Calculated properties

Task: estimate the r2SCAN+rVV10 result for the reaction C2H5* + H* → C2H6(g) (recombinative desorption) at two top atoms that face each other across a trough (Ga-C2H5 and P-H) on otherwise clean GaP(110) surface (1.25 nm² cell) (remark: charges from the smooth valence density).
Answer: net charge on the reacting Ga atom from Bader analysis of the transition state 0.92 e, net charge on the reacting P atom from Bader analysis of the transition state -0.74 e, net charge on the reacting H atom from Bader analysis of the transition state 0.16 e and net charge on the reacting C atom from Bader analysis of the transition state -0.36 e